* NaCoNi2O6 (1 0 0) (space group C2/m), 9.3 Å film: LDA+U calculated smallest direct gap 0.360 eV
* Pb4SnS3Se2 (0 1 0) (space group Imm2), 11.9 Å film: r2SCAN calculated smallest direct gap 1.368 eV